crystal & space group & functional & remark & maximum zone-center phonon frequency (no LO-TO splitting) [cm⁻¹] \\
\hline
ScZrNi$_{2}$ & Amm2 & PBEsol & without LO-TO splitting & 234 \\